Computed values

DFT-r2SCAN run on tetragonal In2Mg2Ba in I4/mmm finished: shear modulus = 25 GPa, Young's modulus (Y) = 61 GPa